Computed values

Compound & Symmetry & Functional & Permittivity at 633 nm (ε1) & Permittivity at 633 nm (ε2) \\
\hline
GaZr$_{2}$Si & P2$_{1}$/m, no. 11 & r2SCAN & 6.1 & 18 \\
PtPd$_{9}$Ti$_{2}$ & P4/mmm, no. 123 & r2SCAN & -7.2 & 37 \\
ZrVRh6 & P4/mmm & r2SCAN & -17 & 44 \\
AuCoZr$_{2}$ & P4/mmm, no. 123 & r2SCAN & -0.94 & 14 \\
Co$_{4}$Si & I4/m, no. 87 & r2SCAN & -7.0 & 19 \\
BaLaCu2Sb2 & P-3m1 & r2SCAN+rVV10 & 6.5 & 23 \\
Rh$_{2}$FeZr$_{5}$ & Pbam, no. 55 & r2SCAN & 3.5 & 26 \\
Os$_{2}$ThB$_{2}$ & Fddd, no. 70 & r2SCAN & 9.4 & 25 \\
InDy₃N & Pm3̄m & r2SCAN & 7.0 & 31 \\
ZrHfY$_{2}$As$_{4}$ & P2/m, no. 10 & r2SCAN & 6.4 & 8.0 \\
PdMg$_{2}$Sc & F$\bar{4}$3m, no. 216 & r2SCAN & 0.71 & 13 \\
Ba5Zn5In & P-6m2 & r2SCAN & -5.0 & 12 \\
MnCr$_{4}$V$_{3}$ & P4/mmm, no. 123 & r2SCAN & 17 & 26 \\
Nb2Rh5Ga & Pbam & r2SCAN & 21 & 38 \\
In$_{5}$La$_{6}$Ge & Cmmm, no. 65 & r2SCAN & -2.1 & 25 \\
ZrPa$_{2}$Sr$_{3}$N$_{6}$ & C2/m, no. 12 & r2SCAN & 5.0 & 2.4 \\
Ni2AuSn2Sb2 & R-3m & r2SCAN & -6.6 & 29 \\
Ag2Zn5 & R-3m & r2SCAN & -20 & 23 \\
MnYB & P4/nmm, no. 129 & r2SCAN+rVV10 & 1.1 & 13 \\
RhRuY$_{2}$ & P4/mmm, no. 123 & r2SCAN & -2.6 & 12 \\
W$_{5}$Ti$_{2}$ & R$\bar{3}$m, no. 166 & r2SCAN & -1.2 & 25 \\
Rh$_{3}$RuLa$_{2}$As$_{4}$ & P$\bar{4}$m2, no. 115 & r2SCAN & 3.2 & 19 \\
Ga$_{4}$Pd$_{8}$Ca & I4/mmm, no. 139 & r2SCAN & -6.4 & 15 \\
Ru$_{3}$Ta$_{2}$Hf & P4/mmm, no. 123 & r2SCAN & 12 & 15 \\